Ba2ScTaO6 [P4/mmm]; MACE-MPA-0 (machine-learned potential) (remark: without LO-TO splitting); highest Γ-point phonon frequency: 748 cm-1
Al3PAs2 [Pmm2, No. 25]; GFN1-xTB (tight binding) (remark: without LO-TO splitting); highest Γ-point phonon frequency: 418 cm-1
half-Heusler MnCoTe; GGA-PBEsol (remark: without LO-TO splitting); highest Γ-point phonon frequency: 253 cm-1
LiVTe2 [P63/mmc]; BEEF-vdW (remark: doubtful: the result may have an error that comes from the set-up or the analysis; without LO-TO splitting); highest Γ-point phonon frequency: 288 cm-1
Tl2SnPbSe3 [Cm, No. 8], at the lattice parameters of Tl2SnPbS3; PET-MAD-S 1.6 (machine-learned potential) (remark: without LO-TO splitting); highest Γ-point phonon frequency: 172 cm-1
Fe2Co [I4/mmm, No. 139], P = 4 GPa; MACE-MPA-0 (machine-learned potential) (remark: without LO-TO splitting); highest Γ-point phonon frequency: 283 cm-1
BeZnGe2As4 [I-4, No. 82], +1% axial strain in the [110] direction; GGA-PBEsol (remark: without LO-TO splitting); highest Γ-point phonon frequency: 511 cm-1
Zr2AuAg [I4/mmm, No. 139]; PET-OMat-S (machine-learned potential) (remark: without LO-TO splitting); highest Γ-point phonon frequency: 192 cm-1